First-principles data

Crystal & Case & Theory & Remark & Result \\
\hline
adlayer of atomic Mo on Mo/Si-terminated tetragonal MoSi2(110) & simulation cell of 1.25 nm² in the surface plane & optB88-vdW//rev-vdW-DF2 & not checked against measurements; at best metastable in rev-vdW-DF2 & integral formation energy per adsorbate at 17.6 nm⁻², Mo(s) reference 0.75 eV \\
CH3O(ads) layer on NiSi(010) (Ni/Si-term., b < a < c) & simulation cell of 1.16 nm² in the surface plane & r2SCAN+rVV10//rev-vdW-DF2 & not checked against measurements; the surface itself rearranges; at best metastable in rev-vdW-DF2; may be far too high, as forms that rebuild the surface were set aside & integral formation energy per adsorbate at 11.3 nm⁻² coverage, vs. CH4(g), H2O(g) and H2(g) 0.53 eV; integral formation energy per adsorbate at 12.1 nm⁻² coverage, vs. CH4(g), H2O(g) and H2(g) 0.83 eV \\
layer of SiH adsorbed on the silicon-terminated (021) face of C49-TiSi2 (indexed with a < c < b) & simulation cell of 1.36 nm² in the surface plane & rev-vdW-DF2 & not checked against measurements & mean formation energy per adsorbate at 11.8 per nm², against SiH4(g) and H2(g) -0.33 eV; mean formation energy per adsorbate at 12.5 per nm², against SiH4(g) and H2(g) -0.28 eV \\
NH2 adlayer on the Co/Si-terminated CoSi2(110) surface & simulation cell of 1.21 nm² in the surface plane & optB88-vdW//rev-vdW-DF2 & not checked against measurements & mean formation energy per adsorbate at 0.8 per nm², against NH3(g) and H2(g) -1.06 eV; mean formation energy per adsorbate at 3.3 per nm², against NH3(g) and H2(g) -0.93 eV; mean formation energy per adsorbate at 4.9 per nm², against NH3(g) and H2(g) -0.89 eV; mean formation energy per adsorbate at 6.6 per nm², against NH3(g) and H2(g) -0.76 eV; mean formation energy per adsorbate at 8.2 per nm², against NH3(g) and H2(g) -0.66 eV; mean formation energy per adsorbate at 9.9 per nm², against NH3(g) and H2(g) -0.56 eV \\
B adlayer on the Mo(111) surface & simulation cell of 1.2 nm² in the surface plane & RPBE//rev-vdW-DF2 & lies above a mixture of thinner and denser layers in rev-vdW-DF2 & mean formation energy per adsorbate at 3.3 per nm², against BH3(g) and H2(g) -1.55 eV; mean formation energy per adsorbate at 4.2 per nm², against BH3(g) and H2(g) -1.55 eV; mean formation energy per adsorbate at 5.8 per nm², against BH3(g) and H2(g) -1.48 eV \\
an adlayer of atomic C on Al-terminated Al3Ta(110) & 1.4 nm² cell & r2SCAN+rVV10//rev-vdW-DF2 & not checked against measurements; the surface itself rearranges; lies above a mixture of thinner and denser layers in rev-vdW-DF2 & mean formation energy per adsorbate at 2.2 per nm², against CH4(g) and H2(g) 2.79 eV; mean formation energy per adsorbate at 4.3 per nm², against CH4(g) and H2(g) 2.61 eV; mean formation energy per adsorbate at 6.5 per nm², against CH4(g) and H2(g) 2.44 eV; mean formation energy per adsorbate at 8.6 per nm², against CH4(g) and H2(g) 2.34 eV \\
CH3C adlayer on the Si-terminated HfSi(210) surface (b < c < a) & simulation cell of 1.07 nm² in the surface plane & optB88-vdW//rev-vdW-DF2 & not checked against measurements & mean formation energy per adsorbate at 8.4 per nm², against CH4(g) and H2(g) 2.07 eV; mean formation energy per adsorbate at 9.4 per nm², against CH4(g) and H2(g) 2.24 eV; mean formation energy per adsorbate at 10.3 per nm², against CH4(g) and H2(g) 2.44 eV; mean formation energy per adsorbate at 11.2 per nm², against CH4(g) and H2(g) 2.60 eV \\
CH/Ir(111) & simulation cell of 1.03 nm² in the surface plane & rev-vdW-DF2 & - & mean formation energy per adsorbate at 1.0 per nm², against CH4(g) and H2(g) 0.41 eV; mean formation energy per adsorbate at 3.9 per nm², against CH4(g) and H2(g) 0.51 eV; mean formation energy per adsorbate at 5.8 per nm², against CH4(g) and H2(g) 0.59 eV; mean formation energy per adsorbate at 7.8 per nm², against CH4(g) and H2(g) 0.67 eV; mean formation energy per adsorbate at 9.7 per nm², against CH4(g) and H2(g) 0.75 eV; mean formation energy per adsorbate at 11.6 per nm², against CH4(g) and H2(g) 0.86 eV \\
CH3O adlayer on the Al/Co-terminated CoAl(110) surface & simulation cell of 0.91 nm² in the surface plane & optB88-vdW//rev-vdW-DF2 & not checked against measurements; the surface itself rearranges; at best metastable in rev-vdW-DF2 & integral formation energy per adsorbate at 13.2 nm⁻² coverage, vs. CH4(g), H2O(g) and H2(g) 0.74 eV \\
an adlayer of OH on Rh(211) & 1.07 nm² cell & optB88-vdW//rev-vdW-DF2 & - & mean formation energy per adsorbate at 15.9 per nm², against H2O(g) and H2(g) -0.02 eV; mean formation energy per adsorbate at 16.9 per nm², against H2O(g) and H2(g) 0.03 eV \\
O adlayer on the Pt(111) surface & simulation cell of 1.29 nm² in the surface plane & rev-vdW-DF2 & - & E_form per adsorbate (mean, 0.8 nm⁻², O2(g) reference) -1.35 eV; E_form per adsorbate (mean, 2.3 nm⁻², O2(g) reference) -1.30 eV; E_form per adsorbate (mean, 4.7 nm⁻², O2(g) reference) -1.17 eV; E_form per adsorbate (mean, 7.0 nm⁻², O2(g) reference) -1.02 eV; E_form per adsorbate (mean, 9.3 nm⁻², O2(g) reference) -0.85 eV; E_form per adsorbate (mean, 14.8 nm⁻², O2(g) reference) -0.31 eV \\
an adlayer of CH3C on Si-terminated IrSi(011) (axes b < a < c) & 1.57 nm² cell & r2SCAN+rVV10//rev-vdW-DF2 & not checked against measurements; the surface itself rearranges; at best metastable in rev-vdW-DF2 & mean formation energy per adsorbate at 10.2 per nm², against CH4(g) and H2(g) 3.02 eV \\
atomic O adlayer on Al-terminated Al3Ti(110) & simulation cell of 1.4 nm² in the surface plane & r2SCAN+rVV10//rev-vdW-DF2 & not checked against measurements; the surface itself rearranges; lies above a mixture of thinner and denser layers in rev-vdW-DF2; may be too high, as it was run without spin & E_form per adsorbate (mean, 8.6 nm⁻², O2(g) reference) -4.41 eV; E_form per adsorbate (mean, 10.7 nm⁻², O2(g) reference) -4.48 eV \\
OH adlayer on the N/Ti-terminated TiN(100) surface & simulation cell of 1.07 nm² in the surface plane & optB88-vdW//rev-vdW-DF2 & not checked against measurements & mean formation energy per adsorbate at 0.9 per nm², against H2O(g) and H2(g) -1.06 eV; mean formation energy per adsorbate at 3.7 per nm², against H2O(g) and H2(g) -1.20 eV; mean formation energy per adsorbate at 5.6 per nm², against H2O(g) and H2(g) -1.18 eV; mean formation energy per adsorbate at 7.5 per nm², against H2O(g) and H2(g) -1.17 eV; mean formation energy per adsorbate at 9.3 per nm², against H2O(g) and H2(g) -1.15 eV; mean formation energy per adsorbate at 11.2 per nm², against H2O(g) and H2(g) -1.13 eV \\
an adlayer of atomic Cl on Al/Ir-terminated IrAl(110) & 1.02 nm² cell & optB88-vdW//rev-vdW-DF2 & not checked against measurements; the surface itself rearranges & E_form per adsorbate (mean, 9.8 nm⁻², Cl2(g) reference) -1.72 eV \\
adsorbed SiF on Si-terminated PtSi(011), with lattice axes ordered b < a < c & simulation cell of 1.58 nm² in the surface plane & RPBE//rev-vdW-DF2 & not checked against measurements; the surface itself rearranges; at best metastable in rev-vdW-DF2; a forced packing, past saturation & integral formation energy per adsorbate at 12.7 nm⁻² coverage, vs. HF(g), SiH4(g) and H2(g) -0.41 eV \\